[AM05] hexagonal lutetium gold silicide LuAuSi (No. 186), using the LaAuSi cell parameters (remark: doubtful): electronic density of states near the Fermi level (within about 0.2 eV) = 0.438 states/eV per atom
[r²SCAN+SOC] cubic intermetallic SrYAl₄ (No. 216), biaxial ε∥ = +0.5%, (110) plane: electronic density of states near the Fermi level (within about 0.2 eV) = 0.542 states/eV per atom, strain energy per atom = 0.507 meV/atom, average in-plane stress (σxx + σyy)/2 (tensile > 0) = 0.718 GPa
[LAK] WPtGe (P4/nmm): electronic density of states near the Fermi level (within about 0.2 eV) = 0.608 states/eV per atom
[LDA] hexagonal intermetallic Mg₅Zn (No. 187): electronic density of states near the Fermi level (within about 0.2 eV) = 0.406 states/eV per atom